Compound & Space group & Case & Functional & Energy of substitution [eV] \\
\hline
Nb2AlC MAX phase & P63/mmc & Fe substituting for Nb, 1 in 16 & r2SCAN & 2.08 \\
CrPt6Ga & P4/mmm & Al substituting for Ga, 1 in 4 & PBEsol & -1.00 \\
In$_6$AlP$_6$As & P1 & Si on the P site (SiP) (site 4 of 6), site fraction 1/12 & r2SCAN & 2.16 \\
AlB2-type molybdenum diboride & - & Br on the B site (BrB), site fraction 1/16 & rMS-RPBEl & 6.79 \\